zinc-blende gallium phosphide, Rh<sub>Ga</sub>, net magnetization 2 μB (q = 0), 3 μB (q = -1), metastable geometry for q = 0 by HISS (remark: such values missed their lab check) -> structural relaxation energy of the q = 0 state from the atomic positions of the q = -1 state 0.21 eV, Huang–Rhys factor on the q = 0 potential energy surface, starting from the q = -1 structure 9.6, effective phonon frequency ħΩ for charge state 0 in the 0/-1 configuration coordinate diagram 20 meV, structural relaxation energy of the q = -1 state from the atomic positions of the q = 0 state 0.22 eV, Huang–Rhys factor on the q = -1 potential energy surface, starting from the q = 0 structure 9.8, effective phonon frequency ħΩ for charge state -1 in the 0/-1 configuration coordinate diagram 21 meV
NH<sub>2</sub>- and NH-terminated a-Si<sub>3</sub>N<sub>4</sub> (rearranged structure), one impact of a neutral 35 eV Ar atom, incident along the normal, aimed at a point 0.1 Å from the highest Si atom, on a line that passes 0.60 Å from H 0.7 Å above the top and 0.66 Å from N at the top, slab at 0 K by r2SCAN molecular dynamics (remark: the total energy wasn't well conserved; one trajectory, not a mean; a learned potential made the glass) -> kinetic energy of the retained atoms at the end of the 287 fs run 9.38 eV, potential-energy increase ΔE<sub>p</sub> in the final frame, at 287 fs 15.16 eV, energy dissipated by the damping representing the surrounding solid by the end of the 287 fs run 10.65 eV
Ga vacancy near the interface between HfO<sub>2</sub> and GaN(0001), 1.6 Å into GaN from interface 2, N-polarity (000-1) face of GaN touching HfO<sub>2</sub>, 4 bonds to N by HSE06 hybrid DFT (remark: one site in one model) -> total spin magnetization in charge state +3 0.00 μ_B, shortest N–N internuclear distance across the vacancy with defect charge q = +3 1.10 angstrom
2×1-reconstructed Ge(001), otherwise H-terminated, reaction Ga(C2H5)3(g) → Ga(C2H5)2* + C2H5* (dissociative adsorption) at the two atoms of one dimer (bare Ge and bare Ge), cell cross-section 2.56 nm² parallel to the surface by r2SCAN+rVV10 (remark: this method missed its lab check on barriers) -> E<sub>a</sub> (relative to the adsorbed state) 0.46 eV, E<sub>TS</sub> relative to separated reactants -0.56 eV, activation energy of the reverse reaction 1.94 eV, overall activation energy, largest rise from any state to a later one 0.46 eV
elementary step SiH<sub>2</sub>I<sub>2</sub>* → SiHI<sub>2</sub>* + H* on the Si termination of tetragonal MoSi<sub>2</sub>(112) at 6.5 nm⁻² Br precoverage, 1.24 nm² of surface per periodic cell by harmonic transition-state theory on RPBE//rev-vdW-DF2 (remark: the surface itself rearranges; the layer has a lower arrangement that the search missed; the layer rearranges into a higher form than its reference, and a lower one may exist; the reactant is unbound in this method, so this means little) -> log10(k<sub>f</sub>/s⁻¹) at 200 °C -13.3, log10(k<sub>f</sub>/s⁻¹) at 300 °C -8.7, log10(k<sub>f</sub>/s⁻¹) at 400 °C -5.5
N-on-O substitution close to the Al<sub>2</sub>O<sub>3</sub>/Al<sub>0.25</sub>Ga<sub>0.75</sub>N(0001) heterointerface, interface 1, Al<sub>0.25</sub>Ga<sub>0.75</sub>N (0001) (Ga face)/amorphous Al<sub>2</sub>O<sub>3</sub>, d = 2.8 Å into the Al<sub>2</sub>O<sub>3</sub>, site bonded to 4 Al atoms by HSE06 hybrid DFT (remark: one site in one model) -> total spin magnetization in charge state 0 1 μ_B, shortest bond length of the N atom, to Al, charge state 0 1.794 angstrom, IAO atomic charge of N for the defect in charge state 0 -0.81 e, largest local magnetic moment by Hirshfeld analysis, on N, charge state 0 0.67 μ_B
the reactant complex of the gas-phase protolysis Rh(CH2CHCH2)3 + CH3C(O)OH → Rh(CH2CHCH2)2(CH3C(O)O) + CH3CHCH2, singlet by ωB97X-D3(BJ) -> S<sub>rel</sub> (298 K, 1 bar, separated reactants as zero) -164.9 J/(mol K), Hirshfeld partial charge summed over the first reactant's atoms 0.04 e
3C-SiC (F-43m), Al on Si's site next to C on Si's site, 3C polytype, charge 0, spin 1/2, about Cs symmetry, nucleus: Al with 4 C at 1.95 to 2.19 Å, part of the defect, 2.19 Å from the atom with the most spin by PBEsol on HSE06 geometries -> e²qQ/h of ²⁷Al 13.7 MHz, N↑ − N↓ in the atom's Voronoi cell 0.041 electrons
tetragonal Ti<sub>2</sub>CN (I4<sub>1</sub>/amd, No. 141), Cd<sub>Ti</sub>, ordered alloy by r2SCAN meta-GGA (remark: not checked against measurements) -> solution energy of Cd relative to bulk Cd and bulk Ti 6.63 eV
transition state for conversion of WF<sub>4</sub>I<sub>2</sub> and HI into WF<sub>3</sub>I<sub>3</sub> and HF by homogeneous vapor-phase protonolysis, singlet PES by ωB97X-D3(BJ) -> magnitude of the imaginary wavenumber 927 cm-1, Hirshfeld partial charge summed over the first reactant's atoms -0.18 e
silicon vacancy close to the Si(001)/Si<sub>2</sub>N<sub>2</sub>O interface, 2.3 Å on the Si side of interface 1, site bonded to 4 Si atoms by TASK (remark: one site in one model; a nearby site is lower; a lower state of another sort isn't counted; includes a wider rearrangement of the stack; the same calculation in HSE06 missed its lab check) -> energy of the +1/0 charge transition level above the valence-band maximum of silicon 0.38 eV
vitreous GeSe, one H2 molecule, most favorable site in one cell, center to nearest glass atom 3.42 Å before insertion, shortest contact after insertion 3.21 Å for H–Se, no thermal motion by r2SCAN+rVV10 (remark: a learned potential made the glass) -> guest harm. vib. freq. (highest, glass fixed) 4320 cm-1, 2nd highest guest harmonic frequency in the frozen-host approximation 240 cm-1, harmonic vibrational frequency of the guest's 3rd highest mode with the glass atoms frozen 190 cm-1, 4th highest harmonic frequency from the guest-only partial Hessian 160 cm-1
amorphous-phase Ga<sub>2</sub>O<sub>3</sub>, O atom (neighbours Ga at 1.84 Å (which has 5 O), Ga at 1.93 Å (5 O), Ga at 1.94 Å (5 O)), defect-free quenched configuration #5 by HSE06 ΔSCF on r2SCAN geometries (remark: not checked against measurements; a learned potential made the glass) -> O 1s core-level binding energy shift relative to the O average in the defect-free film -0.68 eV
fluorinated monoclinic HfO<sub>2</sub>(001) with 7.6 × 10¹⁴ bridging F atoms/cm², C atom (bonded to 3 H and C; C-C 1.54 Å) of intact adsorbed ZnEt2, surface coverage 0.95 nm⁻² by r2SCAN ΔSCF on r2SCAN+rVV10 geometries (remark: not checked against measurements; one of several forms of this termination; the surface is metastable, as it has a lower form) -> C 1s chemical shift with respect to C bonded to 3 H and C in diethylzinc vapor -0.47 eV, initial-state part of the C 1s shift (relative to C bonded to 3 H and C in gaseous ZnEt2) 0.62 eV, final-state C 1s core-level shift contribution relative to the C bonded to 3 H and C in free ZnEt2 molecules -1.09 eV
clean Mo(110), band of the C-H stretch of CH3 bonded to two Mo and Pt (the 3rd highest in wavenumber of 3 such; one mode per cell) at the reacting site after the step Pt(MeCp)Me3 → Pt(MeCp)Me2* + Me*, cell covering 1.1 square nanometres by rev-vdW-DF2 (remark: other bonds also changed, which the equation doesn't show; the product may have lower forms) -> d<sub>avg</sub> of the bonds involved in the stretching mode 1.171 angstrom
Ge-doped BP (F-43m, 3.12% of P sites substituted, 1.3×10²¹ cm⁻³), periodically repeated neutral dopants, lattice constants fixed at the undoped r2SCAN values, no SOC by r2SCAN meta-GGA (remark: not checked against measurements) -> ΔE<sub>V</sub> on doping (host-core aligned) 0.195 eV, spectral weight P<sub>Km</sub>(k) of the valence band edge state 92 %, Ge character of the VBM 5.6 %, ΔE<sub>CBM</sub> (doped minus undoped, host cores aligned) 0.078 eV, spectral weight retained by the conduction band edge 98 %, fraction of the conduction band edge state on germanium 1.0 %